Compound, Case, Functional, Remark, Initial-state Zn 1s binding-energy shift (relative to its element's mean in the defect-free film) [eV], Initial-state Zn 1s binding-energy shift (relative to the same atom without the defect) [eV]
low-density a-InGaZnO₄ (ρ = 4.75 g/cm³), "Zn atom (bonded to 4 O; 3.45 Å from the defect) at interstitial H (charge -1; as a hydroxyl; nearest metals Ga at 2.4 Å, In at 2.5 Å, In at 2.6 Å, In at 2.8 Å and Ga at 3.0 Å)", r²SCAN, "not checked against measurements; a learned potential made the glass; it may ionize in a larger cell; metals trap two of the electrons, and in HSE06 such forms are almost never as stable as charge +1; without the cell's charged background, about 0.2 eV higher per unit of positive charge; with the core hole its sign may differ", -0.69, -0.17